DFT results

[NbOCl(OH)2(H2O)2] dissolved in water (octahedral, S = 0) was studied in B3LYP-D4/C-PCM with 12 explicit outer waters, where its average first-shell Nb–Cl distance equals 2.571 Å, its average niobium–oxo bond length equals 1.741 Å, its d_avg(Nb–OH) equals 1.917 Å, its average Nb–OH₂ bond length equals 2.319 Å, its number of H-bonds donated to outer-shell waters equals 6 and its count of accepted hydrogen bonds from outer-sphere water equals 5.